DFT results

GaMo₂B in P6₃/mmc, neutral B on the Ga site, 32-atom cell, chemical potentials of the pure elements; DFT-r2SCAN; formation enthalpy: 1.6 eV
Ti3Se4 in C2/m; optB88-vdW; electronic DOS in a window of about ±0.2 eV centered on the Fermi energy: 0.930 states/eV per atom